Crystal, Space group, Theory, Energy of mixing from Ca2MgRh2 and Ca2MgCo2 in the Immm structure [meV/atom], Poisson's ratio (Hill average), Longitudinal speed of sound in a polycrystal [km/s], Transverse speed of sound in a polycrystal [km/s], Elastic Debye temperature [K]
Ca4Mg2CoRh3, C2, PBEsol, 2.052, 0.309, 4.659, 2.449, 296.7